crystal  space group  theory  E_f [eV/atom]
SrB2C2  I4/mcm  PBEsol  -0.31
TaMo3  P2/m  r2SCAN  -0.10